Simulation summary

According to B2GP-PLYP-D3(BJ)//ωB97X-D3(BJ), the gas-phase dissociative ionization e⁻ + TiCl(OMe) → TiCl + OCH3⁺ (rearranged) + 2 e⁻ (remark: not checked against measurements) has a minimum energy thermochemically required for the reaction at 0 K of 12.12 eV. According to LAK on r2SCAN geometries, an O atom (of a hydroxyl; neighbours Zn at 2.05 Å (which has 4 O), Zn at 2.09 Å (4 O), Zn at 2.13 Å (5 O); H at 0.968 Å; 0.97 Å from the defect) at interstitial H (charge +1; as a hydroxyl; nearest metals Zn at 2.3 Å, Zn at 2.4 Å, Zn at 2.5 Å, Zn at 2.6 Å and Zn at 2.7 Å) in In-Zn-O in the amorphous phase (In:Zn at. ratio 1:3) (remark: such values missed their lab check; a learned potential made the glass) has an oxygen-17 quadrupolar coupling C_Q of -6.59 MHz and a quadrupolar asymmetry parameter η_Q of 0.31. According to RPBE//rev-vdW-DF2, the reaction Cu(CH3N(CH3)CH2C(CH3)O)* → Cu* + CH3N(CH3)CH2C(CH3)O* on Al-terminated θ-CuAl2(001) (remark: the saddle has no imaginary mode on a rigid slab) has an activation energy from the adsorbed reactant of 0.37 eV. According to r2SCAN on HSE06 geometries, a pair made of substitutional Pt and substitutional C in diamond cubic Si [#227] (charge -1, spin 1/2, about Cs symmetry, nucleus: Si with 4 Si at 2.35 to 2.39 Å, 5.44 Å from the atom with the most spin) (remark: the isotropic part lacks core polarization) has an A_iso(²⁹Si) of -41.5 MHz and a b(²⁹Si) (A∥ = a + 2b) of -1.97 MHz. At the r2SCAN+rVV10//rev-vdW-DF2 level, detachment of acac from SiH₂ in SiH₂OC(CH₃)(CHC(CH₃)(O))* on Mo(321), with both fragments remaining adsorbed (acac: acetylacetonate) (remark: the same calculation in rev-vdW-DF2 missed its lab check) shows an activation energy from the adsorbed reactant of 0.71 eV. According to r2SCAN+rVV10 on rev-vdW-DF2 geometries, an ordered monolayer of the amine C8H19N (R-NH2 → RNH2*, R = octyl) on clean (0001) facet of α-phase Al₂O₃ (remark: this kind of calculation missed its lab check) has an energetically most favorable coverage on a per-molecule basis (out of 2.56, 3.41 and 5.11) of 2.56 molecules/nm². At the r2SCAN+rVV10 level, one Na atom on free-standing graphene with a Stone-Wales defect (where it lands) (remark: this method missed its lab check) shows a vertical distance from the sheet midplane of 2.13 Å. At the HSE06 on r2SCAN geometries level, an In atom (bonded to 6 O; 3.55 Å from the defect) at an O vacancy (charge +2; the missing O was bonded to 1 In and 2 Ga; nearest metals Ga at 2.3 Å, In at 2.5 Å, Ga at 2.6 Å, In at 3.1 Å and In at 3.6 Å) in amorphous indium gallium zinc oxide with an atomic ratio of In:Ga:Zn = 2:1:1 (remark: such values missed their lab check, which had only other elements; a learned potential made the glass) shows a QCC C_Q for In-115 of -234 MHz. At the hybrid DFT (HSE06) level, a Fe substitutional on Sn in rutile SnO₂ (charge 0, spin 2, about D2h symmetry, nucleus: O with 3 Sn at 2.05 to 2.07 Å, 3.79 Å from the atom with the most spin, mean of 4 alike) shows an isotropic hyperfine interaction with the oxygen-17 nucleus of -0.80 MHz, an A_dip(¹⁷O) (A∥ = A_iso + 2A_dip) of -0.30 MHz, a ¹⁷O C_Q of 6.56 MHz, an electric field gradient asymmetry parameter of 0.20, a Voronoi spin population of the atom of 0.005 electrons and a p-orbital spin population in the atom's PAW sphere of 0.004 electrons. At the r2SCAN+rVV10//rev-vdW-DF2 level, SiCl₃N(C(CH₃)(NCH₃))(CH₃)* → Me-amd* + SiCl₃* on Si-terminated IrSi(011) (b < a < c) (Me-amd: N,N'-dimethylacetamidinate) (remark: the same calculation in rev-vdW-DF2 missed its lab check; only an estimate, as no saddle converged) shows a transition-state energy referenced to the vapour-phase reactant of -0.92 eV. At the scalar-relativistic r2SCAN level, an isolated pair of neutral K and Rh atoms (lowest electronic state found, the interaction energy over the bare nuclei's repulsion) (remark: not checked against measurements) shows a φ(r = 2 Å) of -2.94e-05 and a φ(r = 2.2 Å) of -0.000122. At the hybrid DFT (HSE06) level, an added F atom (bonded to 1 Si at 1.59 Å; 1.8 Å into the amorphous SiO2 from the interface) at a regular Si-Si bond with added F (charge 0; spin moment 1 μB; 0.5 Å into the Si from the interface) in a stack of SiO2 on Si(001) (model 3) (remark: one small model of the interface; the passivant doesn't stay bonded at the defect; the named bond stays whole, and another breaks) shows a q_IAO(F) in the ground state of -0.54 e.